{"formula": "V_O in a-InGaZnO4 (cooling rate 3 K/ps)", "case": "168-atom supercell, sample 4", "xc": "HSE06 (relaxed in HSE06) + transition-state theory with r²SCAN prefactors", "remark": "a learned potential made the glass; not checked against measurements", "log10 of the defect diffusion coefficient in cm²/s at 300 °C, with the Fermi level at the CBM and trapping at charge 0": -19.0}